Calculated properties

F on O's site next to interstitial F in monoclinic ZrO2 in P21/c (charge -1, spin 1/2, on the O site with 3 Zr at a mean 2.09 Å, about C1 symmetry, nucleus: Zr with 7 O at 2.07 to 2.32 Å, 3.37 Å from the atom with the most spin) was studied in HSE (remark: hardly checked against measurements for such a metal; much of the isotropic part may be the PAW potential's error; the isotropic part is numerically unsure by about 3 MHz; the orbital term is left out, and may be large; the isotropic part lacks core polarization), where its ⁹¹Zr Fermi contact term A_iso equals 15.9 MHz.